Simulation summary

rock-salt magnesium monosulfide by optB88-vdW → bulk modulus 75 GPa; vs observed: bulk modulus = 78.9 GPa
CaIn (Pm-3m) by DFT-LDA → bulk modulus 43 GPa
ordered Sc₀.₅In₀.₅N (Imma) by DFT (PBEsol) → bulk modulus 195 GPa
Sc₂GeSiO₇ (Cm) by SevenNet-0 (machine-learned potential) → bulk modulus 143 GPa
ordered Ge₀.₅Si₂.₅N₄ (R3̄m) by PET-OMat-S (machine-learned potential) → bulk modulus 272 GPa
Mo₃Cu (R3̄m) by EAM (force field) (remark: doubtful: it relaxed to a cell whose proportions differ from the given one's by over 8%) → bulk modulus 119 GPa
PdCoSi2 (P4mm) by SevenNet-0 (machine-learned potential) (remark: doubtful: it relaxed to a cell whose proportions differ from the given one's by over 8%) → bulk modulus 161 GPa
CdHgBr4 (P-4m2) by PBE+D3 → bulk modulus 15 GPa
Br₂Cl₃F₃ (Cm) by PET-MAD-S 1.6+D3(BJ) (machine-learned potential) → bulk modulus 15 GPa
RuMgO₃ (R3̄) by MACE-MPA-0 (machine-learned potential) (remark: doubtful: it relaxed to a cell whose proportions differ from the given one's by over 8%) → bulk modulus 135 GPa
VFeSb (F-43m), on the lattice of NbFeSb by PET-OMat-S (machine-learned potential) → bulk modulus 100 GPa
Hf₃SrBa₂O₉ (P4/mmm) by SevenNet-l3i5 (machine-learned potential) → bulk modulus 160 GPa
ordered Ga₀.₅Al₀.₅As₀.₅Sb₀.₅ (P3m1) by SevenNet-0+D3(BJ) (machine-learned potential) → bulk modulus 56 GPa
kappa-AlCo₃C by DFT (PBE) → bulk modulus 234 GPa
Al₂PtCo (Fm3̄m), with the lattice vectors of CoNiAl₂ by DFT (PBE) → bulk modulus 280 GPa
ordered In₀.₅Ga₀.₅AlSe₃ (R3) by WC → bulk modulus 70 GPa
ordered ZrSe₀.₇₅S₀.₂₅ (Pm3̄m) by rev-vdW-DF2 → bulk modulus 118 GPa
alpha-elemental tantalum by DFT (PBE) → bulk modulus 194 GPa; vs observed: bulk modulus = 200 GPa (298 K, isothermal)
InS (P63/mmc) by SevenNet-0+D3(BJ) (machine-learned potential) → bulk modulus 38 GPa
Zn₂Li (P6/mmm) by PET-OMAD-S (machine-learned potential) → bulk modulus 60 GPa
TiSiC2 (P63mc), on the lattice of HfSiC2 by PET-OMAD-S (machine-learned potential) → bulk modulus 113 GPa
PtSn₃S₆Se₂ (Cm) by PET-MAD-S 1.6+D3(BJ) (machine-learned potential) → bulk modulus 42 GPa
AlTlAs₂ (P4/mmm) by PET-MAD-S 1.6 (machine-learned potential) → bulk modulus 48 GPa
ordered Sc₀.₅Ga₀.₂₅Al₀.₂₅N (P3m1) by MACE-MPA-0 (machine-learned potential) → bulk modulus 153 GPa